First-principles data

film of Ir3Ni on ZrO2 by r²SCAN with HSE06 band edges (remark: a learned potential made the glass; doubtful) => hole barrier 3.14 eV
film of Sr on HfO2 by r²SCAN with HSE06 band edges (remark: a learned potential made the glass; doubtful) => hole barrier 4.67 eV
amorphous Al0.7La0.3O0.91N0.39 on GaN by r²SCAN with hybrid band edges (remark: a learned potential made the glass) => hole barrier -0.162 eV
amorphous Al0.6Zr0.4O1.03N0.44 on 4H-SiC by r²SCAN with hybrid band edges (remark: a learned potential made the glass) => hole barrier 1.36 eV
film of Ca3Pt on HfSiO4 by r²SCAN with HSE06 band edges (remark: a learned potential made the glass; doubtful) => hole barrier 5.05 eV
GaN with an Al2Mg2O5 overlayer by r²SCAN with hybrid band edges (remark: a learned potential made the glass) => hole barrier 1.55 eV
film of Pd3Ta on Al2O3 by r²SCAN with HSE06 band edges (remark: a learned potential made the glass; doubtful) => hole barrier 3.84 eV
film of IrNb on Al2O3 by r²SCAN with HSE06 band edges (remark: a learned potential made the glass; doubtful) => hole barrier 4.28 eV
film of Pt3Ca on SiO2 by r²SCAN with HSE06 band edges (remark: a learned potential made the glass; doubtful) => hole barrier 5.77 eV
film of Ba3Al on HfO2 by r²SCAN with HSE06 band edges (remark: a learned potential made the glass; doubtful) => hole barrier 4.67 eV
amorphous Y2O3 on GaN by r²SCAN with hybrid band edges (remark: a learned potential made the glass) => hole barrier 0.878 eV
film of PtTa on ZrO2 by r²SCAN with HSE06 band edges (remark: a learned potential made the glass; doubtful) => hole barrier 3.74 eV
film of CaW on Al2O3 by r²SCAN with HSE06 band edges (remark: a learned potential made the glass; doubtful) => hole barrier 5.04 eV
film of BaPt on SiO2 by r²SCAN with HSE06 band edges (remark: a learned potential made the glass; doubtful) => hole barrier 6.37 eV
4H-SiC with an Al0.8Sc0.2O1.5 overlayer by r²SCAN with hybrid band edges (remark: a learned potential made the glass) => hole barrier 2.63 eV
4H-SiC with an Al0.5Si0.5O1.27N0.32 overlayer by r²SCAN with hybrid band edges (remark: a learned potential made the glass) => hole barrier 2.06 eV